surface reaction Al(CH3)(ads) + H(ads) → Al(ads) + CH4(ads) on Al/Co-terminated CoAl(110)
functional: rev-vdW-DF2
remark: a lower path, on which other bonds change too, may exist
d(Al–C) at the transition state for the bond being cleaved: 2.16 Å
d(C–H) at the transition state for the incipient bond: 1.42 Å
transition-state imaginary-mode wavenumber with immobile slab atoms, sign dropped: 1320 cm^-1
net QTAIM charge on the adsorbate in the transition state: 0.83 e
zero-point energy correction to the forward activation energy: -0.02 eV

decomposition of adsorbed Al(CH3CH(CH2)CH3)2(Me-amd) to adsorbed Al(CH3CH(CH2)CH3)(Me-amd) and CH3CH(CH2)CH3 on the (110) surface of IrAl terminated by aluminum and iridium, Me-amd: N,N'-dimethylacetamidinate
functional: rev-vdW-DF2
d(Al–C) at the transition state for the bond being cleaved: 2.72 Å
transition-state imaginary-mode wavenumber with immobile slab atoms, sign dropped: 14 cm^-1
net QTAIM charge on the adsorbate in the transition state: 0.18 e
zero-point energy correction to the forward activation energy: 0.02 eV

Al(CH3)2F(ads) → Al(CH3)F(ads) + CH3(ads) on γ-TiAl(110) with Al termination
functional: rev-vdW-DF2
d(Al–C) at the transition state for the bond being cleaved: 2.62 Å
transition-state imaginary-mode wavenumber with immobile slab atoms, sign dropped: 70 cm^-1
net QTAIM charge on the adsorbate in the transition state: -1.22 e
zero-point energy correction to the forward activation energy: 0.00 eV

Al(C2H5)2* → Al(C2H5)* + C2H5* on Al/Ni-terminated NiAl(110)
functional: rev-vdW-DF2
remark: the saddle has no imaginary mode on a rigid slab
d(Al–C) at the transition state for the bond being cleaved: 3.11 Å
net QTAIM charge on the adsorbate in the transition state: 0.20 e
zero-point energy correction to the forward activation energy: -0.01 eV

elementary step Al(CH3)2Cl2* + ScCl2* → Al(CH3)Cl2* + Sc(CH3)Cl2* on Al/Sc-terminated Al3Sc(111)
functional: rev-vdW-DF2
remark: the saddle is only one stage's, and another may be higher; DFT didn't follow the whole path
d(Al–C) at the transition state for the bond being cleaved: 3.61 Å
d(C–Sc) at the transition state for the incipient bond: 2.20 Å
transition-state imaginary-mode wavenumber with immobile slab atoms, sign dropped: 76 cm^-1
net QTAIM charge on the adsorbate in the transition state: -0.48 e
zero-point energy correction to the forward activation energy: -0.04 eV

CH3CH(CH2)CH3 transfer from adsorbed Al(CH3CH(CH2)CH3) to the Al-terminated Al3Ta(110) surface leaving an adsorbed Al atom
functional: rev-vdW-DF2
d(Al–C) at the transition state for the bond being cleaved: 2.15 Å
transition-state imaginary-mode wavenumber with immobile slab atoms, sign dropped: 58 cm^-1
net QTAIM charge on the adsorbate in the transition state: -0.31 e
zero-point energy correction to the forward activation energy: -0.03 eV

*Al(C2H5)3Cl + *TiCl3 → *Al(C2H5)2Cl + *Ti(C2H5)Cl3 on Al-terminated Al3Ti(110)
functional: rev-vdW-DF2
d(Al–C) at the transition state for the bond being cleaved: 2.42 Å
d(C–Ti) at the transition state for the incipient bond: 3.14 Å
transition-state imaginary-mode wavenumber with immobile slab atoms, sign dropped: 27 cm^-1
net QTAIM charge on the adsorbate in the transition state: -1.89 e
zero-point energy correction to the forward activation energy: 0.03 eV

the reaction Al(CH3CH(CH2)CH3)2(iPr-amd)* → Al(CH3CH(CH2)CH3)(iPr-amd)* + CH3CH(CH2)CH3* on Al-terminated θ-CuAl2(001), iPr-amd: N,N'-diisopropylacetamidinate
functional: rev-vdW-DF2
d(Al–C) at the transition state for the bond being cleaved: 2.56 Å
transition-state imaginary-mode wavenumber with immobile slab atoms, sign dropped: 72 cm^-1
net QTAIM charge on the adsorbate in the transition state: -0.29 e
zero-point energy correction to the forward activation energy: 0.02 eV

the reaction Al(CH3)* → Al* + CH3* on Rh(211)
functional: rev-vdW-DF2
d(Al–C) at the transition state for the bond being cleaved: 2.61 Å
transition-state imaginary-mode wavenumber with immobile slab atoms, sign dropped: 111 cm^-1
net QTAIM charge on the adsorbate in the transition state: 1.30 e
zero-point energy correction to the forward activation energy: -0.02 eV

breakdown of Al(CH3)F2 already adsorbed on molybdenum (111) into AlF2* and CH3*
functional: rev-vdW-DF2
d(Al–C) at the transition state for the bond being cleaved: 2.93 Å
transition-state imaginary-mode wavenumber with immobile slab atoms, sign dropped: 305 cm^-1
net QTAIM charge on the adsorbate in the transition state: -0.67 e
zero-point energy correction to the forward activation energy: -0.05 eV

surface reaction Al(C2H5)(ads) + H(ads) → Al(ads) + C2H6(ads) on Al/Rh-terminated RhAl(110)
functional: rev-vdW-DF2
d(Al–C) at the transition state for the bond being cleaved: 2.16 Å
d(C–H) at the transition state for the incipient bond: 1.48 Å
transition-state imaginary-mode wavenumber with immobile slab atoms, sign dropped: 1238 cm^-1
net QTAIM charge on the adsorbate in the transition state: 1.01 e
zero-point energy correction to the forward activation energy: -0.02 eV

the reaction Al(CH3)2Cl* → Al(CH3)Cl* + CH3* on Al-terminated RuAl(100)
functional: rev-vdW-DF2
d(Al–C) at the transition state for the bond being cleaved: 3.41 Å
transition-state imaginary-mode wavenumber with immobile slab atoms, sign dropped: 47 cm^-1
net QTAIM charge on the adsorbate in the transition state: -1.50 e
zero-point energy correction to the forward activation energy: -0.02 eV